Simulation summary

[r2SCAN+rVV10] an adatom of H on free-standing monolayer 2H-MoS2 (remark: not checked against measurements): binding energy of the free neutral atom to the sheet (positive if bound) = 0.76 eV